Simulation summary

Compound; Symmetry; System; Functional; Remark; Result
quaternary Heusler TiFeCoAl; -; n-type conduction; r2SCAN with spin–orbit coupling; The undoped crystal's own electrons and holes change the coefficient by 10 μV/K or more up to 10¹⁹ per cm³ at 600 K and up to 10²⁰ at 900 K, and the second set's often at heavier doping and lower temperature too. Those values, of which some even have their sign reversed, hang on the gap, and on giving electrons and holes the same relaxation time. HSE06 gives these bands a gap of 1.43 eV; "Seebeck coefficient at 600 K (doping 1e+18 per cm³) 12 μV/K; Seebeck coefficient at 600 K (doping 1e+19 per cm³) -296 μV/K; Seebeck coefficient at 600 K (doping 1e+20 per cm³) -375 μV/K; Seebeck coefficient at 600 K (doping 1e+21 per cm³) -189 μV/K"
NaScCl4; Pbcn, #60; n-type conduction; HSE06 with spin–orbit coupling; The electrons are so heavy that they may hop rather than move in bands, which the calculation assumes; "Seebeck coefficient at 600 K (doping 1e+18 per cm³) -802 μV/K; Seebeck coefficient at 600 K (doping 1e+19 per cm³) -604 μV/K; Seebeck coefficient at 600 K (doping 1e+20 per cm³) -405 μV/K; Seebeck coefficient at 600 K (doping 1e+21 per cm³) -204 μV/K"
ScSiTe3; P-31m, #162; valence-band holes; r2SCAN with spin–orbit coupling; The undoped crystal's own electrons and holes change the coefficient by 10 μV/K or more up to 10¹⁸ per cm³ at 600 K and up to 10¹⁹ at 900 K, and the second set's often at heavier doping and lower temperature too. Those values hang on the gap, and on giving electrons and holes the same relaxation time. r2SCAN usually makes a gap too narrow. HSE06 gives these bands a gap of 0.97 eV; "Seebeck coefficient at 600 K (doping 1e+18 per cm³) 495 μV/K; Seebeck coefficient at 600 K (doping 1e+19 per cm³) 356 μV/K; Seebeck coefficient at 600 K (doping 1e+20 per cm³) 180 μV/K; Seebeck coefficient at 600 K (doping 1e+21 per cm³) 60 μV/K"
PbSe; Cmcm, #63; valence-band holes; r2SCAN with spin–orbit coupling; The undoped crystal's own electrons and holes change the coefficient by 10 μV/K or more up to 10¹⁹ per cm³ at 900 K, and the second set's often at heavier doping and lower temperature too. Those values hang on the gap, and on giving electrons and holes the same relaxation time. r2SCAN usually makes a gap too narrow. HSE06 gives these bands a gap of 0.88 eV; "Seebeck coefficient at 600 K (doping 1e+18 per cm³) 587 μV/K; Seebeck coefficient at 600 K (doping 1e+19 per cm³) 395 μV/K; Seebeck coefficient at 600 K (doping 1e+20 per cm³) 208 μV/K; Seebeck coefficient at 600 K (doping 1e+21 per cm³) 88 μV/K"
Ca2In2S5; P-3m1, #164; valence-band holes; HSE06 with spin–orbit coupling; -; "Seebeck coefficient at 600 K (doping 1e+18 per cm³) 626 μV/K; Seebeck coefficient at 600 K (doping 1e+19 per cm³) 429 μV/K; Seebeck coefficient at 600 K (doping 1e+20 per cm³) 237 μV/K; Seebeck coefficient at 600 K (doping 1e+21 per cm³) 64 μV/K"
Cd5TeS4; R3m, #160; n-type conduction; r2SCAN with spin–orbit coupling; The undoped crystal's own electrons and holes change the coefficient by 10 μV/K or more up to 10¹⁸ per cm³ at 300 K, up to 10¹⁹ at 600 K and up to 10¹⁹ at 900 K, and the second set's often at heavier doping and lower temperature too. Those values hang on the gap, and on giving electrons and holes the same relaxation time. r2SCAN can close a real gap. HSE06 gives these bands a gap of 0.31 eV; "Seebeck coefficient at 600 K (doping 1e+18 per cm³) -54 μV/K; Seebeck coefficient at 600 K (doping 1e+19 per cm³) -97 μV/K; Seebeck coefficient at 600 K (doping 1e+20 per cm³) -52 μV/K"
Sr6HfO8; Fm-3m, #225; valence-band holes; HSE06 with spin–orbit coupling; -; "Seebeck coefficient at 600 K (doping 1e+18 per cm³) 840 μV/K; Seebeck coefficient at 600 K (doping 1e+19 per cm³) 642 μV/K; Seebeck coefficient at 600 K (doping 1e+20 per cm³) 444 μV/K; Seebeck coefficient at 600 K (doping 1e+21 per cm³) 246 μV/K"
CsAs3O8; C2/c; electrons; r2SCAN with spin–orbit coupling; -; "Seebeck coefficient at 600 K (doping 1e+18 per cm³) -497 μV/K; Seebeck coefficient at 600 K (doping 1e+19 per cm³) -302 μV/K; Seebeck coefficient at 600 K (doping 1e+20 per cm³) -128 μV/K"